Calculated properties

formula; space group; case; theory; remark; total magnetic moment per cell [μ_B]; maximum site-projected spin moment [μ_B]
In2GaP3; Pmm2; neutral In vacancy (site 1 of 3), 24-atom cell; WC; doubtful; 0.006; 0.001
double perovskite NaLa2RuO6; -; Mg_{Na}, 1 in 4; r²SCAN+D3(BJ)-ATM; not the ground state; 11; 1.711